HSE06 hybrid DFT predicts that orthorhombic Pd2RhS2 in Ibam, #72 has a calculated VBM–CBM gap of 0.00 eV.
HSE06 hybrid DFT predicts that triclinic Cl10RuY6 in P-1, #2 has a calculated VBM–CBM gap of 0.70 eV.
r2SCAN+rVV10 gives tetragonal AcBr2NaO in P4/nmm, #129 a calculated VBM–CBM gap of 4.80 eV.
HSE06 hybrid DFT gives orthorhombic BiK2Li4Sb in Pmm2, #25 a calculated VBM–CBM gap of 1.15 eV.
HSE06 hybrid DFT predicts that tetragonal Cu3P5Sr6 in P4_2mc, #105 has a calculated VBM–CBM gap of 1.78 eV.
HSE06 hybrid DFT gives Ca2NbN3 in Cmce a calculated VBM–CBM gap of 2.80 eV.
HSE06 hybrid DFT gives monoclinic C3H3F3N4 in P2_1/c, #14 a calculated VBM–CBM gap of 5.42 eV.
HSE06 hybrid DFT gives tetragonal Cl2Cs2I4Nb in I4/mmm, #139 a calculated VBM–CBM gap of 1.63 eV.